* rock-salt ScSe in Fm-3m, (110) surface, 15.3 Å film: HISS calculated band gap 0.0 eV
* CaTi2Ga4 in I4/mmm: DFT-HSE06 (remark: doubtful: it includes the strain energy of another functional's geometry) E_f -0.5 eV/atom
* Ba2CuSi2O7 in P-421m, Sb substituting for Si, 1 in 8: r2SCAN+D3(BJ) ΔE_sub 6.2 eV
* Rb2SrSn2Se4 in C2/m: rMS-RPBEl (remark: doubtful) harmonic average of the effective mass of holes over crystal directions 0.613 mₑ